Calculated properties

Compound & Case & Theory & Remark & Quadrupole coupling C_Q of ¹⁷O [MHz] & Field-gradient asymmetry η \\
\hline
amorphous In-Ga-O with In:Ga = 1:5 & O atom (bonded to 3 Ga; 3.10 Å from the defect) at an O vacancy holding one H (charge +1; as H on metal; the missing O was bonded to 1 In and 2 Ga; nearest metals Ga at 1.7 Å, Ga at 1.8 Å, In at 2.6 Å, Ga at 3.3 Å and In at 3.7 Å) & r²SCAN & such values missed their lab check; a learned potential made the glass & 5.37 & 0.39 \\